Q: What does r2SCAN give for a (110) slab of tetragonal intermetallic RhPt2Ni2Al5 (P4/mmm, tetragonal) (6.2 Å thin film) (remark: doubtful: the k-mesh, or the interpolation on it, may be too coarse)?
A: The work function is 4.9 eV.

Task: estimate the rev-vdW-DF2 result for a (100) slab of monoclinic intermetallic InCu3Au4Sn4 (C2/m, monoclinic) (19.9 Å thin film).
Answer: calculated band gap 0.0 eV

Q: What does PBEsol give for Nb3WRh4Ni8 (I4/mmm)?
A: The volume is 13 Å³ per atom.

Task: estimate the DD-r2SCANH result for Al3P2As (Pm).
Answer: calculated widest gap near the Fermi level 2.278 eV and calculated gap between filled and empty levels 2.278 eV

Q: What does HSE06 give for CaMgAu2 (R-3m) (remark: doubtful: it includes the strain energy of another functional's geometry)?
A: The energy of formation is -0.6 eV per atom.

Task: estimate the PBEsol result for a neutral P_Cd center in triclinic BaCdP2O7 (P-1, triclinic) (calculated in a cell of 44 atoms).
Answer: net spin moment of the cell 1 μB and largest spin moment on one atom 0.264 μB

Task: estimate the MS-PBEl result for a (11-20) slab of rhombohedral InAl3As2Sb2 (R3m, rhombohedral) (10.6 Å thin film).
Answer: ionization potential 5.0 eV

Task: estimate the r2SCAN result for Ag substituting for Mn in PtMn (P4/mmm) (1 in 16).
Answer: density of states within about 0.4 eV of the Fermi level 0.347 states/eV per atom, spin polarisation near the Fermi level -0.41 %, net spin moment of the cell 4.324 μB and largest spin moment on one atom 4.162 μB

Task: estimate the PBEsol result for the (001) surface of YNi2Zn (Pmma) (19.6 Å film).
Answer: surface energy 1.0 J/m²

Q: What does optB86b-vdW give for Ti3NbN4 (Pm-3m)?
A: The density of states within about 0.4 eV of the Fermi level is 0.454 states/eV per atom.

Q: What does HSE06 give for a slab model of the (100) surface of intermetallic CoPt2Ni (thickness ≈ 9 Å, indexed as {110} in the underlying tetragonal cell, Pd substituted for the outermost Pt)?
A: The work function is 4.5 eV.

Task: estimate the r2SCAN+SOC result for a (10-10) slab of hexagonal intermetallic Sc3Ru2PdIn3 (P-62m, hexagonal) (13.2 Å thin film) (remark: doubtful: it includes the strain energy of another functional's geometry).
Answer: surface energy 1.4 J/m²

Task: estimate the PBEsol result for a (10-11) slab of trigonal lead manganese chloride PbMn2Cl6 (P-31m, trigonal) (12.4 Å thin film).
Answer: largest spin moment on one atom 4.396 μB

Q: What does r2SCAN give for a (10-10) slab of rhombohedral intermetallic Sc4Pd2AuGa (R-3m, rhombohedral) (4.0 Å thin film)?
A: The mean distance to the nearest neighbour is 2.668 Å, the distance between the film's outermost nuclei is 2.740 Å and the shortest distance between two atoms is 2.512 Å.

Task: estimate the PET-OMat-S (machine-learned potential) result for Fe3Ni2Pt4 (Imm2).
Answer: shear modulus (Hill average) 75.40 GPa, Young's modulus (Hill average) 198.5 GPa, highest zone-centre vibration of the computed cell 248.2 cm⁻¹, energy of mixing from Fe5Pt4 and Ni5Pt4 in the I4/mmm structure -50.60 meV/atom, Poisson's ratio (Hill average) 0.316 and longitudinal speed of sound in a polycrystal 4.397 km/s

Experiment gives CsBr (CsCl type, Pm-3m) a band gap of 7.3 eV (mostly low-temperature values).
Q: What does HSE12 give for hexagonal cesium bromide CsBr (P63/mmc, hexagonal)?
A: The calculated smallest direct gap is 5.440 eV.

Q: What does r2SCAN give for a neutral B vacancy in LaFeCoB2 (I-4m2) (25-atom cell)?
A: The density of states within about 0.4 eV of the Fermi level is 0.570 states/eV per atom, the spin polarisation near the Fermi level is -24.77 %, the net spin moment of the cell is 5.228 μB and the largest spin moment on one atom is 2.317 μB.

Q: What does PBEsol give for trigonal intermetallic Ba4In3GaBi4 (P3m1, trigonal)?
A: The hole mass (harmonic mean over directions) is 0.373 m_e and the energy of mixing from BaGaBi and BaInBi in the P3m1 structure is 2.985 meV/atom.

Task: estimate the PBEsol result for a Se_N center (next to 3 Be and 1 P) in orthorhombic Be2PN3 (Cmc21, orthorhombic) (1-in-18 replacement) (remark: doubtful: two programs disagree under PBEsol).
Answer: substitution energy 6.6 eV

Task: estimate the r2SCAN result for a neutral Vac_As center (site 2 of 2) in rhombohedral ordered InP0.25As0.75 (R-3m, rhombohedral) (calculated in a cell of 32 atoms) (remark: doubtful).
Answer: density of states within about 0.4 eV of the Fermi level 0.352 states/eV per atom

Task: estimate the HSE06 result for a (10-10) slab of rhombohedral intermetallic Co4ZnGa3 (R-3m, rhombohedral) (5.8 Å thin film) (remark: doubtful).
Answer: work function 4.4 eV

Q: What does mBEEF give for the (11-20) surface of InAu2SbBi2 (R3m) (7.1 Å film) (remark: doubtful: it includes the strain energy of another functional's geometry)?
A: The surface energy is 0.4 J/m².

Q: What does BEEF-vdW give for a (110) film of PtAg (about 8 Å thick ({100} on the underlying cubic axes), with Cd for the outermost Ag)?
A: The calculated band gap is 0.0 eV.

Task: estimate the BEEF-vdW result for hexagonal intermetallic CaAgBi (P63mc, hexagonal).
Answer: calculated band gap 0.0 eV